Computed values

Task: estimate the r2SCAN result for orthorhombic La3AlGe (Pmc21).
Answer: Wulff-shape surface energy Σγ_hkl A_hkl/ΣA_hkl 0.93 J/m², Wulff area fraction of the main facet family 23 %, flatness of the equilibrium crystal shape 1.006, particle elongation (Gibbs–Wulff construction) 1.01, particle sphericity from the Wulff construction 0.96 and 5 nm particle formation energy -0.385 eV/atom

Task: estimate the PBEsol result for orthorhombic Ba2ZnAs2 (Ibam).
Answer: Wulff-shape surface energy Σγ_hkl A_hkl/ΣA_hkl 0.47 J/m², Wulff area fraction of the main facet family 33 %, flatness of the equilibrium crystal shape 1.32, particle elongation (Gibbs–Wulff construction) 1.187, particle sphericity from the Wulff construction 0.89 and 5 nm particle formation energy -0.856 eV/atom

Task: estimate the PBEsol result for rhombohedral ZrNbC2 (R-3m).
Answer: Wulff-shape surface energy Σγ_hkl A_hkl/ΣA_hkl 1.70 J/m², Wulff area fraction of the main facet family 100 %, flatness of the equilibrium crystal shape 1, particle elongation (Gibbs–Wulff construction) 1, particle sphericity from the Wulff construction 0.81 and 5 nm particle formation energy -0.611 eV/atom

Q: What does r2SCAN give for tetragonal Cs3MgF5 (P4/mmm)?
A: The Wulff-shape surface energy Σγ_hkl A_hkl/ΣA_hkl is 0.20 J/m², the Wulff area fraction of the main facet family is 56 %, the flatness of the equilibrium crystal shape is 2.36, the particle elongation (Gibbs–Wulff construction) is 1, the particle sphericity from the Wulff construction is 0.76 and the 5 nm particle formation energy is -3.186 eV/atom.

Q: What does r2SCAN give for Ca2Cu2Sn3 (Cmcm)?
A: The Wulff-shape surface energy Σγ_hkl A_hkl/ΣA_hkl is 0.70 J/m², the Wulff area fraction of the main facet family is 41 %, the flatness of the equilibrium crystal shape is 1.037, the particle elongation (Gibbs–Wulff construction) is 1.04, the particle sphericity from the Wulff construction is 0.94 and the 5 nm particle formation energy is -0.286 eV/atom.

Q: What does r2SCAN give for TaB (Cmcm)?
A: The Wulff-shape surface energy Σγ_hkl A_hkl/ΣA_hkl is 3.478 J/m², the Wulff area fraction of the main facet family is 41 %, the flatness of the equilibrium crystal shape is 1.03, the particle elongation (Gibbs–Wulff construction) is 1.07, the particle sphericity from the Wulff construction is 0.95 and the 5 nm particle formation energy is -0.576 eV/atom.

Q: What does r2SCAN give for monoclinic TaCo2B2 (C2/m)?
A: The Wulff-shape surface energy Σγ_hkl A_hkl/ΣA_hkl is 2.451 J/m², the Wulff area fraction of the main facet family is 24 %, the flatness of the equilibrium crystal shape is 1.08, the particle elongation (Gibbs–Wulff construction) is 1.12, the particle sphericity from the Wulff construction is 0.93 and the 5 nm particle formation energy is -0.101 eV/atom.

Q: What does r2SCAN give for tetragonal TaMnPt2 (P4/mmm)?
A: The Wulff-shape surface energy Σγ_hkl A_hkl/ΣA_hkl is 2.14 J/m², the flatness of the equilibrium crystal shape is 1.14, the particle elongation (Gibbs–Wulff construction) is 1, the particle sphericity from the Wulff construction is 0.93 and the 5 nm particle formation energy is -0.455 eV/atom.

Q: What does r2SCAN+rVV10 give for tetragonal LaZnIn3 (I4mm)?
A: The Wulff-shape surface energy Σγ_hkl A_hkl/ΣA_hkl is 0.823 J/m², the Wulff area fraction of the main facet family is 68 %, the flatness of the equilibrium crystal shape is 1, the particle elongation (Gibbs–Wulff construction) is 1.19, the particle sphericity from the Wulff construction is 0.92 and the 5 nm particle formation energy is -0.310 eV/atom.

Task: estimate the r2SCAN result for Hf3Nb2Al3 (P63/mcm).
Answer: Wulff-shape surface energy Σγ_hkl A_hkl/ΣA_hkl 2.21 J/m², Wulff area fraction of the main facet family 38 %, flatness of the equilibrium crystal shape 1.01, particle elongation (Gibbs–Wulff construction) 1, particle sphericity from the Wulff construction 0.98 and 5 nm particle formation energy -0.076 eV/atom

Task: estimate the r2SCAN result for Sc2Ti2N3 (C2/m).
Answer: Wulff-shape surface energy Σγ_hkl A_hkl/ΣA_hkl 1.479 J/m², Wulff area fraction of the main facet family 36 %, flatness of the equilibrium crystal shape 1.04, particle elongation (Gibbs–Wulff construction) 1.04, particle sphericity from the Wulff construction 0.84 and 5 nm particle formation energy -1.620 eV/atom

Task: estimate the r2SCAN+rVV10 result for orthorhombic Nb3Rh7 (Cmmm).
Answer: Wulff-shape surface energy Σγ_hkl A_hkl/ΣA_hkl 2.979 J/m², flatness of the equilibrium crystal shape 1.02, particle elongation (Gibbs–Wulff construction) 1.01, particle sphericity from the Wulff construction 0.96 and 5 nm particle formation energy -0.225 eV/atom